* Y6BiP3Se2 (C2/m): r²SCAN plasma frequency ω$_p$ 3.73 eV, rms electron group velocity at E$_F$ 6.49 ×10⁵ m/s, ρ$_{0λ}$ product 24.1 ×10⁻¹⁶ Ω m², minimum plasma frequency 3.21 eV, max. plasma freq. 4.00 eV, resistivity–mean free path product along the best axis 20.6 ×10⁻¹⁶ Ω m²
* Na$_6$AlF$_{12}$ (R$\bar{3}$, no. 148): r²SCAN computed lowest direct bandgap 1.13 eV
* MgZrNi$_2$Sb$_2$ (I$\bar{4}$2d, no. 122), 121Sb Mössbauer parameters: r²SCAN δ(Sb) relative to InSb 2.40 mm/s, Sb quadrupole coupling constant 3.47 mm/s, main component V$_{zz}$ of the EFG tensor at Sb -7.92 ×10²¹ V/m², quadrupole asymmetry parameter for antimony 0.78
* SrPtSbO6 (P312): r²SCAN atomic volume 14.4 Å³/atom
* rhombohedral PrNiO$_3$: r2SCAN+U CIELAB lightness 47, a* coordinate in CIELAB color space 8, CIE b* 7, C* 11
* ZnGa$_3$Al$_4$ (Imm2, no. 44): r²SCAN volume-normalised absorption cross-section of a small spherical particle in water over 400–700 nm 3.4 μm²/μm³, volume-normalised absorption cross-section of a small spherical particle in water over 700–1350 nm 0.99 μm²/μm³
* LaGe (Cmcm, no. 63): r²SCAN G 41.2 GPa, elastic modulus (E) 102 GPa, Poisson coefficient 0.24, mass density 6.50 g/cm³, hydrostatic bulk modulus 66.4 GPa, universal anisotropy factor A$_U$ 0.59
* Ti$_4$AuSiN$_2$ (P$\bar{6}$m2, no. 187): r²SCAN ε″ (interband, 3 eV) 12, ε″ (interband, 5 eV) 9.2
* Na$_2$CrHf$_2$S$_6$ (C2/m, no. 12): r²SCAN Cr 3d electron count per atom (filled states) 4.7, DOS-weighted average of E − E$_{VBM}$ over occupied Cr 3d states -2.34 eV, Hf 5d electron count per atom (filled states) 2.6, S 3p electron count per atom (filled states) 4.8, DOS-weighted average of E − E$_{VBM}$ over occupied S 3p states -3.99 eV
* Ru2HfAl (P4/mmm): r²SCAN volume-normalised absorption cross-section of a small spherical particle in water over 400–700 nm 9.5 μm²/μm³, volume-normalised absorption cross-section of a small spherical particle in water over 700–1350 nm 9.9 μm²/μm³
* Ca$_2$Ag$_4$InAl$_3$ (P$\bar{4}$m2, no. 115): r²SCAN unscreened free-carrier plasma energy ħω_p 5.67 eV, lowest principal unscreened plasma frequency 4.21 eV, lowest volume plasmon energy E$_p$ 10.92 eV, Q$_{LSP}$ (−ε′/ε″) at 633 nm 0.97, solar absorptance of an opaque sample 26 %, luminous transmittance of a 10 nm thick film 34 %
* Fr$_2$CuMnS$_4$ (Fddd, no. 70): r2SCAN+rVV10 shifted to the HSE06 gap computed onset energy in excess of the band gap E$_g$ 0.17 eV, photon energy hν at the 10 per micron onset of direct absorption 1.07 eV, direct contribution to the absorption coefficient at 589 nm 9.8 per μm, ideal solar cell efficiency for a 0.5 μm thick absorber with direct absorption only 24.1 %